Computed values

Cu3Zn2Al in Cmmm | HSE03 | average DOS within approximately ±0.2 eV of the Fermi level 0.163 states/eV per atom
TiReS2Te2 in P3m1 | HSE06+D3(BJ) | average DOS within approximately ±0.2 eV of the Fermi level 0.561 states/eV per atom | C11 70.16 GPa | C12 109.8 GPa | C13 16.78 GPa | C33 77.92 GPa | C44 10.80 GPa